{"compound": "Tl8TiO6", "space_group": "R-3", "method": "r2SCAN+rVV10", "formation energy [eV/atom]": -1.19}
{"compound": "PrNiB", "space_group": "P4/nmm", "method": "r2SCAN", "density [g/cm³]": 6.58, "energy above competing phases [meV/atom]": 40, "states at Fermi level [per eV per atom]": 0.85}
{"compound": "scheelite SrWO4", "space_group": "I41/a", "system": "neutral O vacancy", "method": "r2SCAN+U", "change of the net moment by a vacancy [μB]": 0.00}
{"compound": "chalcopyrite In0.5Al0.5As", "space_group": "I-42d", "system": "H_i center", "method": "the study of a defect (r2SCAN, against HSE06's band edges)", "defect's formation energy in mid-gap, under the growth that favours it [eV]": 1.84}
{"compound": "SrRh2Ge2", "space_group": "I4/mmm", "method": "r2SCAN", "formation energy [eV/atom]": -0.85}
{"compound": "pentatungsten trisilicide", "space_group": "P4/nmm", "system": "copper dissolved at low concentration", "method": "LDA", "heat of solution of Cu [eV]": 0.94, "heat of solution of Cu at saturation [eV]": 0.94, "change of volume by one atom of Cu [Å³]": -0.7, "excess of the heat at saturation over that from the element [eV]": 0.00}
{"compound": "RaHfO3", "space_group": "Pm-3m", "method": "r2SCAN", "magnetic moment [μB/atom]": 0.00}
{"compound": "Mg2RhAgSb2", "space_group": "P21/m", "method": "r2SCAN+rVV10", "density [g/cm³]": 6.80, "energy above competing phases [meV/atom]": 92, "cohesive energy [eV/atom]": 3.40, "states at Fermi level [per eV per atom]": 0.34}
{"compound": "Li2VO3(OH)", "space_group": "P21", "method": "r2SCAN+rVV10", "density [g/cm³]": 2.66, "cohesive energy [eV/atom]": 4.99}
{"compound": "Lu2Zr11C12", "space_group": "R-3m", "method": "r2SCAN", "volume [Å³/atom]": 13.9}
{"compound": "CaFe4Ga2", "space_group": "P42/mnm", "method": "a learned potential, on slabs that it relaxed and DFT didn't", "mean surface energy of the equilibrium shape, from slabs that a learned potential relaxed and DFT didn't [J/m²]": 1.51, "share of the equilibrium shape on its main form of face, from slabs that a learned potential relaxed and DFT didn't [%]": 43, "flatness of the equilibrium shape, from slabs that a learned potential relaxed and DFT didn't": 1, "elongation of the equilibrium shape, from slabs that a learned potential relaxed and DFT didn't": 1.16, "sphericity of the equilibrium shape, from slabs that a learned potential relaxed and DFT didn't": 0.96}
{"compound": "EuAg7ZnIn7Te12Se4", "space_group": "P1", "method": "r2SCANh", "density [g/cm³]": 5.80, "energy above competing phases [meV/atom]": 77}
{"compound": "Sc8B8N3Cl", "space_group": "P3m1", "method": "r2SCAN", "formation energy [eV/atom]": -1.34}
{"compound": "OsC2O2I2", "space_group": "Fdd2", "method": "r2SCAN+rVV10", "density [g/cm³]": 5.36, "energy above competing phases [meV/atom]": 37, "cohesive energy [eV/atom]": 5.18}
{"compound": "NaGa3Si", "space_group": "I4mm", "system": "no spin", "method": "r2SCAN", "formation energy [eV/atom]": -0.11}
{"compound": "tungsten dioxydifluoride", "space_group": "Cmcm", "method": "r2SCAN+rVV10", "magnetic moment [μB/atom]": 0.00}
{"compound": "LiCrGeO4", "space_group": "P4122", "method": "r2SCAN+U", "density [g/cm³]": 4.84, "energy above competing phases [meV/atom]": 15, "measured": "LiCrGeO4 (spinel, Fd-3m): density = 4.72 g/cm³ (X-ray density)"}
{"compound": "GaAlS3", "space_group": "P321", "method": "r2SCAN+rVV10", "volume [Å³/atom]": 20.5}
{"compound": "PtIn32Sb31", "space_group": "Cm", "method": "RPBE", "remark": "relaxed again to a volume 9% larger than its try's", "adsorption energy of H by RPBE [eV]": -0.14, "adsorption energy of CO by RPBE [eV]": -1.62}
{"compound": "Th2MoTc2CoSi4(001) surface", "space_group": "Ibam", "method": "r2SCAN", "surface energy [J/m2]": 1.61}
{"compound": "Li3Sb(OH)6F2(02-21) surface", "space_group": "R-3m", "method": "r2SCAN+rVV10", "surface energy [J/m2]": 0.56}
{"compound": "Li2Sc2W3TeO16", "space_group": "P2", "method": "DD-r2SCANH with spin-orbit coupling", "theoretical band gap [eV]": 5.45}
{"compound": "magnesium carbonate", "space_group": "Cmcm", "method": "HSE06", "theoretical least direct gap [eV]": 6.73}
{"compound": "CdZrO3", "space_group": "R-3", "method": "HSE06", "theoretical least direct gap [eV]": 4.98}